Simulation summary

According to GGA-PBEsol, Lu$_3$Ni$_2$Ge$_3$ (Cmcm) (r2SCAN structure, axes a < b < c) has a Fermi velocity averaged over the Fermi surface of 4.10 ×10⁵ m/s.

According to GGA-PBEsol, LuNiB4 (Pbam) (r2SCAN structure, axes c < a < b) has a Fermi velocity averaged over the Fermi surface of 3.84 ×10⁵ m/s.